Nb3VO8 in Pmmm, -0.8% uniaxial strain along [100] by r2SCAN => lattice constant a 2.988 Å, lattice constant b 6.758 Å, lattice constant c 6.827 Å, density 5.513 g/cm³, mean distance to the nearest neighbour 1.996 Å, shortest distance from Nb to its first shell of neighbours 1.982 Å
Nb4Co3Ni3Cu2 in Pm, no. 6, (001) biaxial strain, ε = -0.8% by r2SCAN => lattice constant a 4.741 Å, lattice constant b 7.613 Å, lattice constant c 4.818 Å, density 9.327 g/cm³, mean distance to the nearest neighbour 2.464 Å, shortest distance from Nb to its first shell of neighbours 2.681 Å